First-principles data

baddeleyite-type hafnium oxide, Rh incorporated on the Hf sublattice, net spin 0 μB at charge -3 and 1 μB at charge -4, in a metastable form at charge -3 / r²SCAN (remark: a lower electronic state was found; one charge is never the lowest (negative U); such barriers missed their lab check, and real ones can be far lower) / classical electron-capture energy barrier from the crossing of the configuration-coordinate curves, initial charge -3: 0.08 eV / activation barrier for capture of an electron at charge -3, Marcus model: 0.07 eV